{"formula": "D019 Ti3In", "sg": "No. 194", "case": "Zr replacing In, 16.7% Zr", "xc": "r2SCAN+SOC", "average DOS within approximately ±0.4 eV of the Fermi level [states/eV per atom]": 1.111}
{"formula": "cesium technetium chloride (CsTcCl6)", "sg": "No. 166", "case": "K replacing Cs, 1 in 4", "xc": "DFT (PBEsol)", "remark": "doubtful: the average over energy may be far from the value at the Fermi level itself, and can even change the other way", "average DOS within approximately ±0.4 eV of the Fermi level [states/eV per atom]": 0.857}